sandwich of non-crystalline SiO2 between ruthenium (0001) slabs enriched in oxygen by 1.1 atoms per nm², Si atom (bonded to 3 O at 1.65 to 1.67 Å and 1 N at 1.65 Å; bonded to the added N; 5.4 Å into the amorphous SiO2 from the electrode's outer plane) at N on O's site (4.4 Å into the amorphous SiO2 from the electrode's outer plane) in a stack | r²SCAN ΔSCF (remark: atoms' shifts narrowly missed their lab check; one small model of the interface; the oxide's binding energies are probably too high) | Si 2p XPS peak position in binding energy (E_F = 0, calibrated to one measured peak): 101.17 eV